Simulation summary

K4Ti3S14 in C2/c, monoclinic by DD-RSH-CAM -> calculated E_gap 2.43 eV
triclinic La2W2O9 by HSE06 -> calculated E_gap 4.51 eV